Calculated properties

Crystal  Symmetry  Method  net magnetic moment μ [μ_B/atom]
Ba2Sn  Pnma  r²SCAN+rVV10  0.0
rhombohedral PaKO₃  #167  r²SCANh  0.0
orthorhombic WBa₂O₅  #36  r²SCAN  0.0
hexagonal NbAl₃O₆  #194  r²SCAN+rVV10  0.0